Calculations on trigonal Cl2 Hf1 N1 Ti1 (P3m1) with r2SCAN+rVV10 (remark: the magnetic order is undecided) yield a net magnetization of 0.00 Bohr magnetons per atom. Calculations on orthorhombic Fe1 Ge1 Ni1 Pt1 (Pmmm) with DFT-r2SCAN yield a net magnetization of 0.00 Bohr magnetons per atom. Calculations on tetragonal Be3 Te4 Zn1 (P4̄m2) with DFT-r2SCAN yield a net magnetization of 0.00 Bohr magnetons per atom. With r2SCAN+D4, we obtain for BiPtBr (P4/nmm) a net magnetization of 0.00 Bohr magnetons per atom. Calculations on Ge6SiAs4 (Cm) with r2SCAN+rVV10 yield a net magnetization of 0.00 Bohr magnetons per atom. Calculations on orthorhombic Ba1 S4 Ta2 (Pmm2) with r2SCAN+rVV10 yield a net magnetization of 0.00 Bohr magnetons per atom. Calculations on orthorhombic Cu1 La1 Ni3 P4 Sr1 (Pmm2) with DFT-r2SCAN yield a net magnetization of 0.00 Bohr magnetons per atom. Calculations on orthorhombic Ba3 In2 N4 (Pnna) with DFT-r2SCAN yield a net magnetization of 0.00 Bohr magnetons per atom. With DFT-r2SCAN, we obtain for TiVBe2Si2 (P-3m1) (remark: the magnetic order is undecided) a net magnetization of 0.00 Bohr magnetons per atom. Calculations on HgAsO3 (P-31m) with r2SCAN+D4 yield a net magnetization of 0.00 Bohr magnetons per atom. With DFT-r2SCAN, we obtain for orthorhombic Ga1 Li1 S1 Te1 (Pna2₁) a net magnetization of 0.00 Bohr magnetons per atom. With r2SCAN+rVV10, we obtain for tetragonal Mg1 Sb1 Tl1 (P4/nmm) a net magnetization of 0.00 Bohr magnetons per atom. Calculations on orthorhombic Ag5 Br1 Te2 (Pnma) with DFT-r2SCAN yield a net magnetization of 0.00 Bohr magnetons per atom. Calculations on orthorhombic Bi1 H1 Na4 (Cmc2₁) with DFT-r2SCAN yield a net magnetization of 0.00 Bohr magnetons per atom. With r2SCAN+rVV10, we obtain for orthorhombic Ge3 Os2 (Pbcn) a net magnetization of 0.00 Bohr magnetons per atom. Calculations on Zr6RePb2 (P-62m) with DFT-r2SCAN yield a net magnetization of 0.00 Bohr magnetons per atom. With r2SCAN+rVV10, we obtain for rhombohedral Bi2 Se4 Sn1 (R3m) a net magnetization of 0.00 Bohr magnetons per atom. Calculations on monoclinic LaBiOS₂ with rev-vdW-DF2 yield a net magnetization of 0.00 Bohr magnetons per atom. With r2SCAN+rVV10, we obtain for monoclinic O3 Pd1 Se1 (C2/m) a net magnetization of 0.00 Bohr magnetons per atom. With r2SCAN+rVV10, we obtain for tetragonal As1 Ba1 Pd2 Sb1 (I4mm) a net magnetization of 0.00 Bohr magnetons per atom. With DFT-HSE06, we obtain for CaGaSiN3 (Cm) a net magnetization of 0.00 Bohr magnetons per atom. Calculations on cubic Cd1 Pb3 (Pm3̄m) with DFT-r2SCAN yield a net magnetization of 0.00 Bohr magnetons per atom. Calculations on tetragonal C1 Ir1 Y1 (P4₂/mmc) with r2SCAN+rVV10 yield a net magnetization of 0.00 Bohr magnetons per atom. Calculations on orthorhombic Ba2 Ca1 O9 Ti3 (Pmm2) with DFT-r2SCAN yield a net magnetization of 0.00 Bohr magnetons per atom.